DFT results

Calculations on InScN2 (P-4m2) with PBEsol yield a volume of 14.8 Å³ per atom.